With DFT (PBEsol), we obtain for ordered AlP₀.₆As₀.₄ (Imm2) an incompressibility of 80 GPa.
With PET-OMAD-S (machine-learned potential), we obtain for AlHf₃C (Cmcm) an incompressibility of 129 GPa.
Calculations on VZrHfN₃ (P3m1) with PET-OMat-S (machine-learned potential) yield an incompressibility of 232 GPa.
Calculations on Si₃C (Imm2) with GFN1-xTB (tight binding) yield an incompressibility of 130 GPa.
Calculations on SnTiSrBaO₆ (I-4) with rigid-ion Morse (force field) (remark: doubtful) yield an incompressibility of 160 GPa.
Calculations on Zr₃Nb₂HfC₃N₃ (P31m) with DFT (PBE) yield an incompressibility of 251 GPa.
Calculations on MoTiSi (Ima2) with DFT (PBE) yield an incompressibility of 188 GPa.
Calculations on In2GaAl2As5 (R3m) with MACE-MPA-0 (machine-learned potential) yield an incompressibility of 62 GPa.
Calculations on W₂MoO₉ (P-3m1) with PET-OMAD-S (machine-learned potential) yield an incompressibility of 227 GPa.
With PET-OMAD-S (machine-learned potential), we obtain for C₃Si₇ (Imm2) an incompressibility of 138 GPa.
Calculations on AlGaInP₃ (P3m1) with DFT (PBE) yield an incompressibility of 71 GPa.
Calculations on ScAlO₃ (scandium orthoaluminate) (R3c) with DFT (PBEsol) yield an incompressibility of 191 GPa. Experiment gives ScAlO3 (orthorhombic perovskite, Pnma) a bulk modulus of 232 GPa (298 K).